Computed values

intermetallic MnFe5Ni (space group R3m, rhombohedral) | GGA-PBEsol (remark: doubtful) | lattice parameter a 2.425 Å | lattice parameter c 41.91 Å | mass density 9.165 g cm⁻³ | mean NN distance 2.418 Å
intermetallic AuRh7 (space group Fm-3m, cubic) | r²SCAN | lattice parameter a 7.682 Å | mass density 13.44 g cm⁻³ | mean NN distance 2.716 Å | shortest Rh nearest-neighbour distance 2.716 Å | longest Rh–neighbour distance in the first coordination sphere 2.716 Å